An O atom (neighbours Zn at 1.87 Å (which has 3 O), Zn at 1.98 Å (4 O), Zn at 2.08 Å (4 O), In at 2.20 Å (3 O); 2.55 Å from the defect) at an O vacancy (charge 0; the missing O was bonded to 3 In and 1 Zn; nearest metals In at 1.5 Å, In at 2.0 Å, Zn at 2.8 Å, In at 2.8 Å and In at 3.3 Å) in low-density a-InGaZnO4 (ρ = 5.24 g/cm³) was studied in DFT (r2SCAN) (remark: not checked against measurements; a learned potential made the glass; with the core hole its sign may differ), where its initial-state O 1s binding-energy shift (relative to its element's mean in the defect-free film) equals 0.34 eV and its initial-state O 1s binding-energy shift (relative to the same atom without the defect) equals 0.35 eV.
Within r2SCAN+rVV10, In-doped wurtzite Ga0.75Sc0.25N with In on 16.7% of cation sites (stress-free, one quasi-random Ga28Sc12In8N48 cell) is found to have a mean Born effective charge of Ga (perpendicular to c) of 2.72 e, a mean Born effective charge of Ga (along c) of 2.81 e, a mean Born effective charge of In (perpendicular to c) of 2.78 e, a mean Born effective charge of In (along c) of 2.94 e, a mean Born effective charge of Sc (perpendicular to c) of 3.00 e and a mean Born effective charge of Sc (along c) of 3.29 e.
Vacancy-mediated tungsten diffusion in osmium in P63/mmc, hexagonal (on Os's site, paired with a vacancy of Os) was studied in DFT (r2SCAN), where its Bader charge of W (in the lowest state) equals 1.07 e, its magnetic moment of W (in the lowest state) equals 0.0 μB, its relaxation volume (in the lowest state) equals -2.4 Å³ and its shortest W-Os distance (in the lowest state) equals 2.67 Å.
Within RPBE-D3//r2SCAN+rVV10, SOCl2 adsorbed on fluorinated monoclinic HfO2(-111), with 18.3 F per nm² (coverage 0.76 per nm², intact) (remark: not checked against measurements; the surface is metastable, as it has a lower form; a bond of the surface opens) is found to have an adsorption energy (negative if bound) of -0.30 eV.